| formula | symmetry | system | theory | result |
|---|---|---|---|---|
| Rh2NiInB | P2/m | - | PBEsol | mean density of states in a window of roughly ±0.4 eV centred on E$_F$ 0.392 states/eV per atom |
| Zr3S | Cmcm | Cl substituting for S, 1 in 6 | r2SCAN | mean density of states in a window of roughly ±0.4 eV centred on E$_F$ 0.663 states/eV per atom |
| ordered IrIn$_{0.5}$Ga$_{0.5}$ | #123 | point defect Pb$_{Ga}$, 1 in 8 | r2SCAN+SOC | mean density of states in a window of roughly ±0.4 eV centred on E$_F$ 0.309 states/eV per atom |
| HfTa$_3$C$_2$As$_2$ | #156 | point defect Pb$_{As}$ (next to 3 Hf and 3 Ta), 1 in 8 | TM | mean density of states in a window of roughly ±0.4 eV centred on E$_F$ 0.272 states/eV per atom |
| Zr$_3$Pd$_2$Al | #123 | point defect Y$_{Zr}$ (next to 4 Al, 4 Pd and 4 Zr), 1 in 12 | r2SCAN | mean density of states in a window of roughly ±0.4 eV centred on E$_F$ 0.871 states/eV per atom |
| Ta$_3$NiS$_6$ | #182 | - | HSE06 | mean density of states in a window of roughly ±0.4 eV centred on E$_F$ 0.245 states/eV per atom; spin polarisation near the Fermi level 22.00 %; largest on-site spin moment 1.472 Bohr magnetons |
| Ta$_5$Ru$_6$Ni | #71 | - | HSE06 | mean density of states in a window of roughly ±0.4 eV centred on E$_F$ 0.418 states/eV per atom |
| Mg$_4$Rh$_3$Ni | #166 | point defect Sn$_{Mg}$ (next to 3 Ni and 5 Rh), 1 in 16 | HSE06 | mean density of states in a window of roughly ±0.4 eV centred on E$_F$ 0.332 states/eV per atom |